Simulation summary

Cd4MgSe3S2 (space group C2) by PET-OMAD-S+D3(BJ) (machine-learned potential) -> shear sound speed (polycrystalline) 1.657 km/s, elastic Debye temperature θD 189.6 K
Fe2Pd4CuPt (space group Cmmm) by EAM (force field) -> shear sound speed (polycrystalline) 2.172 km/s, elastic Debye temperature θD 304.9 K
CoMn3La2Ge4 (space group C222) by PET-OMat-S (machine-learned potential) -> shear sound speed (polycrystalline) 2.530 km/s, elastic Debye temperature θD 318.9 K
Ti3W6AlTa2 (space group Imm2) by EAM (force field) -> shear sound speed (polycrystalline) 2.566 km/s, elastic Debye temperature θD 333.5 K
Zn4HgTeS4 (space group P1) by PET-OMAD-S (machine-learned potential) -> shear sound speed (polycrystalline) 2.240 km/s, elastic Debye temperature θD 267.2 K
ScSnRbF6 (space group P1) by r²SCAN (remark: doubtful) -> shear sound speed (polycrystalline) 1.740 km/s, elastic Debye temperature θD 223.3 K
Rb2CaThO4 (space group P2/m) by GGA-PBEsol -> shear sound speed (polycrystalline) 2.594 km/s, elastic Debye temperature θD 327.6 K
Ga2Sb2TeS3Se2 (space group P1) by GGA-PBEsol -> shear sound speed (polycrystalline) 1.511 km/s, elastic Debye temperature θD 165.9 K
Ga3InSb4 (space group Pmm2) by GGA-PBEsol -> shear sound speed (polycrystalline) 2.216 km/s, elastic Debye temperature θD 236.1 K
MoWFe8 (space group Cmmm) by EAM (force field) -> shear sound speed (polycrystalline) 2.983 km/s, elastic Debye temperature θD 428.1 K
Cd2ZnHgSSe3 (space group Cm) by GGA-PBEsol -> shear sound speed (polycrystalline) 1.718 km/s, elastic Debye temperature θD 194.7 K
Mo7NbTa4 (space group I4/mmm) by SevenNet-0 (machine-learned potential) -> shear sound speed (polycrystalline) 1.729 km/s, elastic Debye temperature θD 228.3 K
Al3GaN4 (space group Cm) by r²SCAN -> shear sound speed (polycrystalline) 5.619 km/s, elastic Debye temperature θD 843.8 K
Zr8RhNi3 (space group P422) by SevenNet-l3i5 (machine-learned potential) -> shear sound speed (polycrystalline) 1.294 km/s, elastic Debye temperature θD 164.6 K
Al2Ga2Sr2Te5S3 (space group P1) by PET-MAD-S 1.6 (machine-learned potential) -> shear sound speed (polycrystalline) 1.931 km/s, elastic Debye temperature θD 205.5 K
Ti5Zr3N4 (space group Imm2) by PET-OMat-S (machine-learned potential) -> shear sound speed (polycrystalline) 3.541 km/s, elastic Debye temperature θD 492.0 K
Rb5CsCl2Br4 (space group C2/m) by MACE-MPA-0 (machine-learned potential) -> shear sound speed (polycrystalline) 1.428 km/s, elastic Debye temperature θD 136.2 K
TlHg2LiSe3S (space group Cm) by PET-MAD-S 1.6 (machine-learned potential) -> shear sound speed (polycrystalline) 1.435 km/s, elastic Debye temperature θD 158.7 K
Zn3SeTeS (space group Cc) by r²SCAN -> shear sound speed (polycrystalline) 2.415 km/s, elastic Debye temperature θD 280.5 K
Ga4PAs2Sb (space group Pmm2) by GGA-PBEsol -> shear sound speed (polycrystalline) 2.834 km/s, elastic Debye temperature θD 327.7 K
In4PAsSb2 (space group Amm2) by HSE -> shear sound speed (polycrystalline) 2.235 km/s, elastic Debye temperature θD 236.2 K
GaV (space group Cmmm) by GGA-PBEsol (remark: doubtful: it relaxed to a cell whose proportions differ from the given one's by over 8%) -> shear sound speed (polycrystalline) 3.022 km/s, elastic Debye temperature θD 423.1 K
AgCuMg2Sb2 (space group P-4m2) by PET-OMAD-S (machine-learned potential) -> shear sound speed (polycrystalline) 2.054 km/s, elastic Debye temperature θD 248.4 K
ZrPbAg2S2Se2 (space group C2) by r²SCAN -> shear sound speed (polycrystalline) 1.027 km/s, elastic Debye temperature θD 116.3 K